## defect complex V_O + 2 H near the heterointerface of an amorphous Al₂O₃ film on amorphous InGaZnO₄, depth in a-Al₂O₃ = 2.0 Å, relative to interface 2
r2SCAN results
remark: one site in one model; the passivant doesn't stay bonded at the defect; its depth differs with its charge; this method missed its lab check
O–H interatomic distance, q = +4: 0.970 Å
harmonic O–H stretching wavenumber in charge state +4: 3662 cm^-1
anharmonic O-H stretch LVM frequency, charge state +4: 3466 cm^-1
harmonic ν(O-D) at q = +4: 2666 cm^-1
anharmonically corrected O-D stretch wavenumber for charge state +4: 2562 cm^-1

## Si dangling bond (backed by three Si) with added OH near the interface of Al2O3 on Si(001), at a depth of 0.9 Å in Si, measured from interface 1 between its upper (001) face and Al₂O₃
r2SCAN results
remark: one site in one model; the passivant also bonds to other atoms; this method missed its lab check
O–H interatomic distance, q = 0: 0.991 Å
harmonic O–H stretching wavenumber in charge state 0: 3188 cm^-1
anharmonic O-H stretch LVM frequency, charge state 0: 2830 cm^-1
harmonic ν(O-D) at q = 0: 2321 cm^-1
anharmonically corrected O-D stretch wavenumber for charge state 0: 2135 cm^-1

## defect complex V_O + 2 H near the heterointerface of an amorphous Al₂O₃ film on amorphous InGa₃Zn₂O₈, depth in a-InGa₃Zn₂O₈ = 1.1 Å, relative to interface 1
r2SCAN results
remark: one site in one model; the passivant doesn't stay bonded at the defect; this method missed its lab check
O–H interatomic distance, q = +4: 0.992 Å
harmonic O–H stretching wavenumber in charge state +4: 3122 cm^-1
anharmonic O-H stretch LVM frequency, charge state +4: 2752 cm^-1
harmonic ν(O-D) at q = +4: 2273 cm^-1
anharmonically corrected O-D stretch wavenumber for charge state +4: 2080 cm^-1

## N on O's site with added H near the interface of amorphous HfO2 on amorphous InGaZn4O7, 0.5 Å into the amorphous InGaZn4O7 from interface 1
r2SCAN results
remark: one site in one model; the passivant doesn't stay bonded at the defect; its depth differs with its charge; this method missed its lab check
O–H interatomic distance, q = +4: 0.987 Å
harmonic O–H stretching wavenumber in charge state +4: 3371 cm^-1
anharmonic O-H stretch LVM frequency, charge state +4: 3107 cm^-1
harmonic ν(O-D) at q = +4: 2454 cm^-1
anharmonically corrected O-D stretch wavenumber for charge state +4: 2316 cm^-1

## O vacancy with added H and F near the interface of amorphous Al2O3 on bixbyite In2O3(001), depth in a-Al₂O₃ = 0.1 Å, relative to interface 1
r2SCAN results
remark: one site in one model; this method missed its lab check
O–H interatomic distance, q = +2: 0.987 Å
harmonic O–H stretching wavenumber in charge state +2: 3231 cm^-1
anharmonic O-H stretch LVM frequency, charge state +2: 2915 cm^-1
harmonic ν(O-D) at q = +2: 2352 cm^-1
anharmonically corrected O-D stretch wavenumber for charge state +2: 2186 cm^-1

## W_Ga with an additional H near the a-SiO₂/a-InGaZnO₄ interface, model 2, depth in a-InGaZnO₄ = 2.5 Å, relative to interface 1
r2SCAN results
remark: one site in one model; the passivant doesn't stay bonded at the defect; its depth differs with its charge; this method missed its lab check
O–H interatomic distance, q = +4: 1.001 Å
harmonic O–H stretching wavenumber in charge state +4: 3019 cm^-1
anharmonic O-H stretch LVM frequency, charge state +4: 2629 cm^-1
harmonic ν(O-D) at q = +4: 2197 cm^-1
anharmonically corrected O-D stretch wavenumber for charge state +4: 1995 cm^-1

## O dangling bond (backed by one Si) with added H near the interface of SiO2 on the polar faces of 4H-SiC, 3.3 Å inside the amorphous SiO₂ layer from interface 1, which it forms with the Si face ((0001)) of 4H-SiC
r2SCAN results
remark: one site in one model; this method missed its lab check
O–H interatomic distance, q = 0: 0.968 Å
harmonic O–H stretching wavenumber in charge state 0: 3642 cm^-1
anharmonic O-H stretch LVM frequency, charge state 0: 3409 cm^-1
harmonic ν(O-D) at q = 0: 2652 cm^-1
anharmonically corrected O-D stretch wavenumber for charge state 0: 2528 cm^-1

## Al on In's site with added H near the interface of amorphous HfO2 on amorphous In2O3, 3.0 Å into the amorphous In2O3 from interface 1
r2SCAN results
remark: one site in one model; this method missed its lab check
O–H interatomic distance, q = +3: 0.983 Å
harmonic O–H stretching wavenumber in charge state +3: 3399 cm^-1
anharmonic O-H stretch LVM frequency, charge state +3: 3135 cm^-1
harmonic ν(O-D) at q = +3: 2474 cm^-1
anharmonically corrected O-D stretch wavenumber for charge state +3: 2335 cm^-1

## SiO₂ on a Si(001) substrate (model #3), Si dangling bond (backed by three Si, a centre of the Pb family) with added OH near the interface, Si side of interface 1, d = 0.9 Å
r2SCAN results
remark: one site in one model; this method missed its lab check
O–H interatomic distance, q = 0: 0.971 Å
harmonic O–H stretching wavenumber in charge state 0: 3575 cm^-1
anharmonic O-H stretch LVM frequency, charge state 0: 3314 cm^-1
harmonic ν(O-D) at q = 0: 2603 cm^-1
anharmonically corrected O-D stretch wavenumber for charge state 0: 2465 cm^-1

## defect complex V_O + 2 H near the heterointerface of an amorphous Al₂O₃ film on amorphous SiO₂, depth in a-Al₂O₃ = 2.1 Å, relative to interface 1
r2SCAN results
remark: one site in one model; this method missed its lab check
O–H interatomic distance, q = +2: 0.998 Å
harmonic O–H stretching wavenumber in charge state +2: 3135 cm^-1
anharmonic O-H stretch LVM frequency, charge state +2: 2791 cm^-1
harmonic ν(O-D) at q = +2: 2282 cm^-1
anharmonically corrected O-D stretch wavenumber for charge state +2: 2103 cm^-1

## tin on the gallium site with added hydrogen near the interface of a-HfO₂ on a-InGa₃Zn₂O₈, depth in a-InGa₃Zn₂O₈ = 2.6 Å, relative to interface 1
r2SCAN results
remark: one site in one model; this method missed its lab check
O–H interatomic distance, q = +2: 0.975 Å
harmonic O–H stretching wavenumber in charge state +2: 3572 cm^-1
anharmonic O-H stretch LVM frequency, charge state +2: 3368 cm^-1
harmonic ν(O-D) at q = +2: 2601 cm^-1
anharmonically corrected O-D stretch wavenumber for charge state +2: 2492 cm^-1

## Zn vacancy with added 2 H near the interface of amorphous Al₂O₃ on amorphous InGaZn₄O₇, depth in a-InGaZn₄O₇ = 2.4 Å, relative to interface 1
r2SCAN results
remark: one site in one model; this method missed its lab check
O–H interatomic distance, q = 0: 0.976 Å
harmonic O–H stretching wavenumber in charge state 0: 3498 cm^-1
anharmonic O-H stretch LVM frequency, charge state 0: 3250 cm^-1
harmonic ν(O-D) at q = 0: 2547 cm^-1
anharmonically corrected O-D stretch wavenumber for charge state 0: 2416 cm^-1

## Si on In's site with added H near the interface of amorphous Al2O3 on amorphous In3GaZn2O8, 2.3 Å into the amorphous In3GaZn2O8 from interface 1
r2SCAN results
remark: one site in one model; this method missed its lab check
O–H interatomic distance, q = +2: 0.987 Å
harmonic O–H stretching wavenumber in charge state +2: 3269 cm^-1
anharmonic O-H stretch LVM frequency, charge state +2: 2960 cm^-1
harmonic ν(O-D) at q = +2: 2380 cm^-1
anharmonically corrected O-D stretch wavenumber for charge state +2: 2217 cm^-1

## an O dangling bond (backed by two Al) with added H near the interface of amorphous Al2O3 on monolayer MoS2, 1.8 Å into the amorphous Al2O3 from interface 1
r2SCAN+rVV10 results
remark: one site in one model; this method missed its lab check
O–H interatomic distance, q = 0: 0.969 Å
harmonic O–H stretching wavenumber in charge state 0: 3694 cm^-1
anharmonic O-H stretch LVM frequency, charge state 0: 3505 cm^-1
harmonic ν(O-D) at q = 0: 2690 cm^-1
anharmonically corrected O-D stretch wavenumber for charge state 0: 2589 cm^-1

## oxygen vacancy with incorporated hydrogen near the interface between amorphous HfO₂ and the amorphous InGaZnO₄ beneath it, depth in a-HfO₂ = 1.9 Å, relative to interface 1
r2SCAN results
remark: one site in one model; the passivant doesn't stay bonded at the defect; this method missed its lab check
O–H interatomic distance, q = +3: 1.007 Å
harmonic O–H stretching wavenumber in charge state +3: 2807 cm^-1
anharmonic O-H stretch LVM frequency, charge state +3: 2301 cm^-1
harmonic ν(O-D) at q = +3: 2044 cm^-1
anharmonically corrected O-D stretch wavenumber for charge state +3: 1778 cm^-1